Relaxed structures from a DFT study of B on As's site in GaAs (F-43m)

They can include metastable forms, forms that only their symmetry keeps from distorting, and reference structures, such as a clean host or a free molecule. Many lattices were held, and may come from another functional. Learned potentials proposed many of the starting structures, and made any amorphous part.

A supercell with the defect (31 As, 1 B and 32 Ga atoms, charge -2), relaxed in r2SCAN:
64
Lattice="0 0 -11.3358 11.3362 0 0 0 -11.3362 0" pbc="T T T"
Ga 5.645 -11.33 -11.333
Ga 11.33 -5.644 -11.333
Ga 8.525 -2.834 -11.335
As 1.394 -9.96 -9.96
As 1.435 -4.201 -9.968
As 4.202 -1.435 -9.968
As 9.96 -1.393 -9.96
As 7.089 -9.921 -9.919
As 4.244 -7.074 -9.926
As 9.921 -7.088 -9.918
As 7.076 -4.243 -9.924
Ga 2.837 -11.33 -8.526
Ga 0.013 -8.524 -8.52
Ga 5.662 -8.496 -8.508
Ga 8.5 -5.659 -8.505
Ga 2.808 -5.639 -8.529
Ga 5.64 -2.807 -8.528
Ga 11.331 -2.835 -8.525
Ga 8.525 -0.012 -8.52
As 4.251 -9.921 -7.082
As 9.933 -9.933 -7.077
As 1.419 -7.086 -7.084
As 7.088 -7.087 -7.081
As 4.244 -4.244 -7.093
As 9.924 -4.249 -7.077
As 1.419 -1.418 -7.086
As 7.086 -1.418 -7.084
Ga 8.51 -8.509 -5.66
Ga 5.66 -5.664 -5.67
Ga 2.817 -8.525 -5.647
Ga 0.014 -5.65 -5.644
Ga 2.835 -2.834 -5.645
Ga 8.522 -2.817 -5.645
Ga 0.008 -0.008 -5.631
Ga 5.65 -0.011 -5.645
As 1.458 -9.972 -4.199
As 7.094 -9.934 -4.236
As 4.25 -7.093 -4.246
As 9.934 -7.093 -4.236
As 7.087 -4.251 -4.249
As 1.394 -4.209 -4.209
As 9.971 -1.459 -4.199
As 4.21 -1.392 -4.211
Ga 0.009 -8.539 -2.825
Ga 5.652 -8.526 -2.82
Ga 2.837 -5.645 -2.839
Ga 8.525 -5.649 -2.822
Ga 5.644 -2.835 -2.84
Ga 8.54 -0.008 -2.825
Ga 0.214 -2.636 -2.621
Ga 2.636 -0.213 -2.621
As 4.21 -9.96 -1.44
As 9.971 -9.971 -1.374
As 1.419 -7.084 -1.415
As 7.086 -7.085 -1.415
As 4.202 -4.201 -1.398
As 9.96 -4.209 -1.441
B 1.404 -1.404 -1.43
As 7.084 -1.418 -1.415
Ga 2.613 -2.613 -0.221
Ga 0.213 -0.213 -0.198
Ga 2.835 -8.525 0.001
Ga 8.524 -8.523 -0.015
Ga 5.641 -5.639 -0.025

A supercell with the defect (31 As, 1 B and 32 Ga atoms, charge -2), relaxed in HSE06:
64
Lattice="0 0 -11.3358 11.3362 0 0 0 -11.3362 0" pbc="T T T"
Ga 5.645 -11.332 -11.333
Ga 2.835 -8.526 -11.335
Ga 11.332 -5.644 -11.334
Ga 8.526 -2.834 -11.334
As 1.392 -9.959 -9.96
As 1.437 -4.201 -9.968
As 4.202 -1.437 -9.968
As 9.96 -1.392 -9.96
As 7.088 -9.921 -9.919
As 4.244 -7.076 -9.926
As 9.921 -7.087 -9.918
As 7.077 -4.243 -9.924
Ga 2.836 -11.331 -8.525
Ga 0.011 -8.524 -8.519
Ga 5.662 -8.498 -8.507
Ga 8.501 -5.66 -8.505
Ga 2.809 -5.64 -8.529
Ga 5.641 -2.808 -8.528
Ga 11.332 -2.835 -8.525
Ga 8.525 -0.011 -8.519
As 4.25 -9.921 -7.082
As 9.932 -9.931 -7.077
As 1.418 -7.086 -7.084
As 7.086 -7.086 -7.082
As 4.245 -4.244 -7.093
As 9.924 -4.248 -7.078
As 1.418 -1.417 -7.085
As 7.086 -1.417 -7.084
Ga 8.508 -8.508 -5.661
Ga 5.661 -5.663 -5.668
Ga 2.818 -8.524 -5.647
Ga 0.013 -5.651 -5.644
Ga 2.835 -2.835 -5.645
Ga 8.523 -2.817 -5.646
Ga 0.007 -0.007 -5.63
Ga 5.651 -0.011 -5.645
As 1.46 -9.971 -4.2
As 7.093 -9.932 -4.237
As 4.25 -7.092 -4.246
As 9.932 -7.093 -4.237
As 7.088 -4.25 -4.248
As 1.394 -4.21 -4.21
As 9.97 -1.459 -4.199
As 4.211 -1.392 -4.211
Ga 0.007 -8.541 -2.826
Ga 5.652 -8.526 -2.82
Ga 8.525 -5.65 -2.821
Ga 2.837 -5.645 -2.837
Ga 5.645 -2.835 -2.838
Ga 8.541 -0.006 -2.826
Ga 0.215 -2.637 -2.62
Ga 2.638 -0.215 -2.62
As 4.21 -9.96 -1.441
As 9.97 -9.969 -1.373
As 1.417 -7.085 -1.416
As 7.086 -7.085 -1.415
As 4.202 -4.202 -1.397
As 9.96 -4.21 -1.441
B 1.404 -1.404 -1.431
As 7.085 -1.417 -1.416
Ga 2.612 -2.612 -0.223
Ga 0.215 -0.215 -0.198
Ga 8.523 -8.522 -0.014
Ga 5.642 -5.64 -0.023

A supercell with the defect (31 As, 1 B and 32 Ga atoms, charge -2), relaxed in PBEsol:
64
Lattice="0 0 -11.3358 11.3362 0 0 0 -11.3362 0" pbc="T T T"
Ga 5.644 -11.331 -11.334
Ga 11.331 -5.644 -11.334
As 1.39 -9.961 -9.963
As 1.437 -4.195 -9.974
As 4.196 -1.437 -9.974
As 9.962 -1.389 -9.963
As 7.088 -9.921 -9.919
As 4.243 -7.073 -9.927
As 9.921 -7.087 -9.919
As 7.075 -4.242 -9.925
Ga 2.836 -11.33 -8.525
Ga 0.011 -8.525 -8.518
Ga 5.662 -8.497 -8.509
Ga 8.5 -5.659 -8.506
Ga 2.806 -5.637 -8.531
Ga 5.638 -2.805 -8.53
Ga 11.331 -2.835 -8.525
Ga 8.526 -0.01 -8.518
As 4.251 -9.921 -7.082
As 9.935 -9.934 -7.074
As 1.419 -7.086 -7.084
As 7.087 -7.086 -7.082
As 4.243 -4.243 -7.095
As 9.924 -4.249 -7.077
As 1.418 -1.417 -7.086
As 7.086 -1.418 -7.084
Ga 8.509 -8.508 -5.661
Ga 5.659 -5.663 -5.67
Ga 2.818 -8.525 -5.647
Ga 0.012 -5.652 -5.643
Ga 2.835 -2.834 -5.645
Ga 8.523 -2.817 -5.645
Ga 0.009 -0.009 -5.626
Ga 5.652 -0.01 -5.644
As 1.466 -9.976 -4.194
As 7.098 -9.935 -4.235
As 4.249 -7.092 -4.246
As 9.935 -7.096 -4.235
As 7.087 -4.251 -4.249
As 1.39 -4.207 -4.208
As 9.976 -1.466 -4.194
As 4.207 -1.389 -4.209
Ga 0.01 -8.544 -2.824
Ga 5.653 -8.527 -2.822
Ga 8.525 -5.651 -2.823
Ga 2.837 -5.644 -2.838
Ga 5.644 -2.835 -2.839
Ga 8.545 -0.009 -2.823
Ga 0.218 -2.638 -2.615
Ga 2.638 -0.218 -2.616
As 4.207 -9.962 -1.444
As 9.977 -9.975 -1.367
As 1.418 -7.084 -1.416
As 7.086 -7.085 -1.415
As 4.196 -4.195 -1.396
As 9.961 -4.206 -1.444
B 1.401 -1.401 -1.433
As 7.084 -1.417 -1.416
Ga 2.607 -2.606 -0.227
Ga 0.219 -0.218 -0.195
Ga 2.835 -8.524 0.001
Ga 8.524 -8.523 -0.015
Ga 5.64 -5.637 -0.027
Ga 8.525 -2.834 0.001

A supercell with the defect (31 As, 1 B and 32 Ga atoms, charge -2), relaxed in RPBE:
64
Lattice="0 0 -11.3358 11.3362 0 0 0 -11.3362 0" pbc="T T T"
Ga 5.643 -11.33 -11.334
Ga 11.33 -5.643 -11.334
As 1.386 -9.962 -9.964
As 1.441 -4.194 -9.975
As 4.194 -1.441 -9.975
As 9.962 -1.386 -9.963
As 7.088 -9.921 -9.919
As 4.243 -7.074 -9.927
As 9.921 -7.087 -9.918
As 7.075 -4.242 -9.925
Ga 2.836 -11.33 -8.527
Ga 0.009 -8.525 -8.517
Ga 5.661 -8.496 -8.509
Ga 8.499 -5.659 -8.507
Ga 2.805 -5.638 -8.532
Ga 5.638 -2.804 -8.531
Ga 11.33 -2.835 -8.526
Ga 8.526 -0.009 -8.517
As 4.251 -9.921 -7.082
As 9.935 -9.935 -7.071
As 1.419 -7.086 -7.084
As 7.088 -7.087 -7.083
As 4.243 -4.243 -7.095
As 9.923 -4.25 -7.078
As 1.418 -1.417 -7.086
As 7.086 -1.418 -7.084
Ga 8.508 -8.507 -5.661
Ga 5.661 -5.661 -5.673
Ga 2.818 -8.523 -5.646
Ga 0.011 -5.653 -5.643
Ga 2.834 -2.834 -5.644
Ga 8.523 -2.817 -5.645
Ga 0.01 -0.01 -5.623
Ga 5.653 -0.009 -5.644
As 1.471 -9.978 -4.192
As 7.099 -9.935 -4.235
As 4.251 -7.088 -4.248
As 9.936 -7.099 -4.234
As 7.087 -4.251 -4.249
As 1.386 -4.206 -4.207
As 9.977 -1.47 -4.192
As 4.206 -1.386 -4.208
Ga 0.01 -8.547 -2.823
Ga 5.653 -8.525 -2.824
Ga 8.526 -5.652 -2.824
Ga 2.836 -5.643 -2.839
Ga 5.643 -2.835 -2.84
Ga 8.547 -0.009 -2.823
Ga 0.221 -2.636 -2.612
Ga 2.637 -0.222 -2.613
As 4.206 -9.962 -1.448
As 9.978 -9.977 -1.362
As 1.418 -7.084 -1.416
As 7.086 -7.085 -1.415
As 4.195 -4.194 -1.392
As 9.962 -4.206 -1.448
B 1.402 -1.402 -1.432
As 7.084 -1.418 -1.416
Ga 2.605 -2.605 -0.229
Ga 0.222 -0.221 -0.197
Ga 2.834 -8.526 0
Ga 8.523 -8.523 -0.015
Ga 5.639 -5.637 -0.028
Ga 8.526 -2.834 0.001
